| compound | system | theory | remark | Cu 2p3/2 core-level binding energy relative to EF (calibrated against one experimental peak) [eV] | Cu 2p3/2 relative binding energy (substrate line set to zero) [eV] | initial-state Cu 2p3/2 chemical shift referenced to the substrate signal [eV] | core-hole screening contribution to the Cu 2p3/2 BE shift relative to the substrate signal [eV] |
|---|---|---|---|---|---|---|---|
| bare Cu(100) | surface Cu atom (bonded to H and 8 Cu; level with the adsorbate-free surface's top heavy atom) beside reacted SiH3(NiPr2) (split into C6H16NSi (on Cu) and H (on Cu)), coverage 0.99 per nm² | r²SCAN ΔSCF on r²SCAN+rVV10 geometries | its lab check passed, but had no case like this; other products may be lower | 932.67 | -0.13 | -0.19 | 0.06 |